Calculated properties

Task: estimate the r2SCAN with HSE06 band edges result for Al_Ge in olivine-type Mg2GeSe4 (in the growth that favours it most) (remark: further charges may be stable).
Answer: defect formation energy E^f for a mid-gap Fermi level 0.16 eV